We ran r2SCAN+rVV10 on monoclinic WIrTe4 in Cm, No. 8 and found that its formation energy per atom is -0.1 eV/atom.

When chalcostibite copper antimony disulfide (001) (Sb-terminated, with S beneath, from the bulk band edges) is calculated with HSE06 hybrid DFT, the ionization potential (IP) is 4.9 eV. Experimentally, CuSbS2 (Pnma) has an ionisation energy of 4.98 eV (XPS).

We ran r2SCAN meta-GGA on hexagonal UNd3O6Cl3 (11-20) in P63/m, No. 176 (Cl-terminated, with Cl, half a layer of Nd, 2 O and Nd beneath, from the bulk band edges) (remark: 4f levels left out) and found that its electron affinity χ is 4.4 eV.

When a vacant Mg site in monoclinic magnesium metaphosphate (MgP2O6) in C2/c, No. 15 (Wyck. 4c, x/a = 0.25, y/b = 0.25, z/c = 0) is calculated with r2SCAN with HSE06 band edges (remark: further charges may be stable), the no. of unpaired electrons for defect charge -1 is 1 and the no. of unpaired electrons for defect charge -2 is 0.00.

When CaCuO2 in Cmmm is calculated with r2SCAN meta-GGA, the magnetic moment is 0.0 Bohr magnetons per atom.

We ran r2SCAN+rVV10 on orthorhombic Bi5ZnK6 (001) in Pmmn, No. 59 (terminated by 2 Bi, with K beneath) and found that its γ_surf is 0.3 J m-2.

We ran r2SCAN+rVV10 with HSE06 band edges on a substitutional N impurity at the Te site in monoclinic ScYRb2Te4 in P2/m, No. 10 (defect at 2m (0.24, 0, 0.7), formation energy minimized over allowed chemical potentials) and found that its defect formation energy E^f for a mid-gap Fermi level is 1.97 eV.

When a neutral vacant S site in triclinic RbSbS2 in P-1, No. 2 (2i site at (0.29, 0.38, 0.62), S-rich conditions) is calculated with r2SCAN+rVV10, the formation energy E_f is 1.6 eV.

When a vacant S site in 8H-zinc sulfide (2b site (1/3, 2/3, 0.47)) is calculated with r2SCAN with HSE06 band edges (remark: further charges may be stable), the (2+/0) charge transition level above the VBM is 1.61 eV, the (2+/0) charge transition level below the CBM is 1.78 eV, the (0/2-) charge transition level above the VBM is 2.93 eV and the (0/2-) charge transition level below the CBM is 0.45 eV.

We ran r2SCAN+rVV10 with HSE06 band edges on a substitutional N impurity at the Se site in triclinic Tl2GeSe3 in P-1, No. 2 (2i position, fractional coordinates 0.22, 0.97, 0.49) (remark: further charges may be stable) and found that its no. of unpaired electrons for defect charge 0 is 1 and its no. of unpaired electrons for defect charge -1 is 0.00.

We ran r2SCAN meta-GGA on the (001) surface of triclinic cadmium pyrophosphate (Cd2P2O7) in P-1, No. 2 (terminated by 2 O, with CdO beneath, from the bulk band edges) and found that its ionization potential (IP) is 8.1 eV.

When tetragonal Al3Fe2 (101) in I4/mmm, No. 139 (terminated by half a layer of Al, with Al and Fe beneath) is calculated with r2SCAN meta-GGA, the vertical relaxation of surface aluminum (negative towards the centre of the slab) is -0.16 Å.

We ran r2SCAN with HSE06 band edges on Sb on Sn's site in Cu2ZnSnS4 in I-42m and found that its no. of unpaired electrons for defect charge +1 is 0.00, its no. of unpaired electrons for defect charge 0 is 1 and its no. of unpaired electrons for defect charge -1 is 0.00.

We ran r2SCAN meta-GGA on orthorhombic Sc4GeS2 (130) in Cmcm, No. 63 (ScGe-terminated, with 2 Sc beneath) and found that its γ_surf is 0.9 J m-2.

We ran r2SCAN meta-GGA on the Sb–F complex (Sb_Si–F_i) in silicon (Si) and found that its metastable (2+/+) charge transition level above the VBM is 0.49 eV.

When orthorhombic PbMgEu (001) in Pnma, No. 62 (Eu-terminated, with Pb beneath) is calculated with r2SCAN meta-GGA, the site-projected magnetic moment of the outermost Eu atoms is 6.98 μB.